Calculated properties

ωB97M(2)//ωB97M-V gives the gas-phase reaction Hf(NiPr2)4 → HfH(NiPr2)3 + iPrN=CMe2 (remark: not checked against measurements) an enthalpy of activation, ΔH‡, at T = 298 K for one step of 159.4 kJ mol⁻¹.
binary-encounter-Bethe (BEB) theory on Hartree-Fock orbitals with an ωB97M-V threshold gives gaseous THF (name: tetrahydrofuran) a peak total electron-impact ionisation cross-section of 11.4 Å².
DFT-LDA predicts that polar orthorhombic (Pca2_1) HfO₂, La on 3.12% of cation sites, Gd on 3.12% of cation sites, compensating O vacancies on 1.56% of O sites (σ = 0, Hf₃₀LaGdO₆₃ SQS (one configuration), homogeneous P reversal through P4_2/nmc) (remark: not checked against measurements; the tetragonal structure is distorted) has a polarization switching barrier of 62.7 meV per formula unit, an energy of the switched state relative to the initial state, with the dopant sites unchanged of 31.0 meV per formula unit and a Psp (half the switching charge along c) of 51.1 μC cm⁻².
RPBE//r2SCAN+rVV10 predicts that the reaction Zn* + F* + SiI4(g) → ZnI* + SiFI3(g) at a top Zn atom (originally bonded to 4 F and 1 O) on fluorinated wurtzite ZnO (101̄0) surface with an F coverage of 11.9 nm⁻² (cell area 1.34 nm²) (remark: not checked against measurements; the surface is metastable, as it has a lower form) has a ΔE_uptake of the ligand of -1.01 eV.
r2SCAN on r2SCAN+rVV10 geometries predicts that one NO molecule in amorphous Si₄₆N₃₂C₂₆H₂₈ (SiCN:H, [H] = 21 at.%) (lowest-energy solute site in one amorphous cell, centred 2.27 Å from the nearest atom of the solute-free host, minimum solute–host separation r(N–H) = 2.18 Å) (remark: not checked against measurements; the glass is a bond-switching model; the search can miss sites where the gas takes an electron or reacts; for the intact gas, which may also react with the glass; the gas is partly an ion, which semilocal DFT favours; another electronic state may be lower) has an incorporation energy relative to the isolated gas species (negative if bound) of -0.28 eV.
rev-vdW-DF2//r2SCAN+rVV10 gives the reaction 1/2 Cl2(g) → Cl(surface) on clean Cu(110) surface after uptake of 1.4 Cl atoms/nm² (cell area 0.72 nm²) (remark: r2SCAN+rVV10 missed its lab check) an avg. reaction energy, zero to current coverage of -2.18 eV.
rev-vdW-DF2 gives the band of the Si-O stretch of OH bonded to Si (mixed with the motion of the slab's own bonds; the higher in wavenumber of 2 such; one mode per cell) at the reacting site before the step O-H* + SiMe3Cl → O-SiMe2Cl* + CH4 on amorphous SiO2 with 4.1 OH per nm² (1.5 nm² cell) (remark: not checked against measurements; one small patch, and a learned potential made the glass) an IR intensity per cell with the field normal to the surface of 48 km/mol.
r2SCAN with semicore states gives an O atom (bonded to 1 In and 3 Zn at 1.90 to 2.22 Å) in amorphous InZnO_x (In/Zn = 1/3) (quenched structure 2, no defects) (remark: such values missed their lab check; a learned potential made the glass) a ¹⁷O quadrupole coupling C_Q (eQV_zz/h) of 3.31 MHz.
ωB97M-V without VV10//ωB97X-D3(BJ) predicts that gaseous Mo(iPrCp)2H (name: hydridobis(isopropylcyclopentadienyl)molybdenum) has a net dipole moment of 0.63 D.
one-shot HSE06 on r2SCAN+rVV10 orbitals and geometries gives a free-standing (011) film of 8 cation layers cut from monoclinic (P21/c) ZrO2 (with 3 × (O replaced by 2 F) on each face per 38 Å² cell) (remark: not checked against measurements; the k-mesh can miss a band edge) an electron affinity (EA) based on the bulk conduction band edge, averaged over the top and bottom surfaces of 5.06 eV.
RPBE gives Ta at the coincidence interface of Mo(110) with N-terminated wurtzite AlN(000-1) (one solute atom per 0.84 nm², matched at 6:5 surface cells, rotated by 19.5°, AlN strained by 1.4% and -0.6%) (remark: the same calculation in r2SCAN missed its lab check; an idealized interface, with no sites tried inside the AlN; includes a transfer of charge that parted faces wouldn't have) a Rice-Wang embrittlement energy per solute atom, signed negative for embrittlers and positive for cohesion enhancers, solute ending up on the AlN fracture surface of -3.42 eV.
non-spin-polarized r2SCAN+rVV10//rev-vdW-DF2 gives the CHCCHC* fragmentation step giving CCHC* + CH* on an Ir(111) slab (remark: the same calculation in rev-vdW-DF2 missed its lab check; these minima needn't be the lowest) a forward activation energy from the local minimum immediately preceding the transition state of 0.088 eV and an activation energy for the back reaction from the local minimum just after the saddle point of 1.197 eV.